In the lab, Al3Y (P63/mmc) shows a = 6.276, c = 4.582 Å (Ni3Sn type, single crystal, X-ray diffraction). GGA-PBEsol predicts that D019 Al3Y in P63/mmc has a lattice parameter a of 6.215 Å and a unit-cell edge length c of 4.5839 Å. r2SCAN+rVV10 predicts that (Ca, Ti) co-doped layered hexagonal GaN with 25% Ca and 25% Ti on the cation sites, layers held flat (zero stress, one Ga₂₄Ca₁₂Ti₁₂N₄₈ special quasirandom structure (SQS)) (remark: not checked against measurements) has a lattice parameter a of 3.531 Å and a unit-cell edge c of 4.579 Å. r2SCAN+rVV10 gives wurtzite GaN doped with 4.17% Er on the cation sites (zero stress, one Ga₄₆Er₂N₄₈ special quasirandom structure (SQS)) (remark: not checked against measurements) a lattice parameter a of 3.201 Å and a unit-cell edge c of 5.197 Å. GGA-PBEsol predicts that sphalerite-structure Al₀.₇₅Sc₀.₂₅N:In (12.5 at.% of cations) (zero stress, one Al₃₀Sc₁₂In₆N₄₈ special quasirandom structure (SQS)) (remark: not checked against measurements) has a lattice parameter a of 4.565 Å. When CaAu2Si2 (I4/mmm) is measured, a = 4.32, c = 10.02 Å (ThCr2Si2 type, single crystal, X-ray diffraction). r²SCAN predicts that CaAu₂Si₂ in I4/mmm has a lattice parameter a of 4.329 Å and a unit-cell edge length c of 10.056 Å. GGA-PBEsol gives CaTiO₃ (perovskite, 8 f.u. cell, 5 Zr in place of Ti) (one special quasirandom structure, stress-free, space group P1, pseudo-cubic axes ordered a ≤ b ≤ c) (remark: not checked against measurements) a lattice parameter a of 3.920 Å, a cell length b of 3.927 Å, a cell parameter along the c axis of 3.939 Å, a formula-unit volume of 60.61 Å^3, a mean octahedron–anion–octahedron bond angle of 147.5 degrees and a largest cell-angle deviation Δθ_max from 90° of 1.8 degrees. GGA-PBEsol predicts that sphalerite-structure Al₀.₆₇Sc₀.₃₃N:In (8.33 at.% of cations) (zero stress, one Al₂₈Sc₁₆In₄N₄₈ special quasirandom structure (SQS)) (remark: not checked against measurements) has a lattice parameter a of 4.580 Å. r²SCAN predicts that polar orthorhombic Hf₀.₅Zr₀.₅O₂ (space group Pca2₁) ((101) film, in-plane biaxial strain +3%, a single quasi-random Hf₁₆Zr₁₆O₆₄ configuration) (remark: not checked against measurements) has a lattice parameter a of 5.296 Å, a b-axis length of 5.202 Å and a unit-cell edge c of 5.083 Å.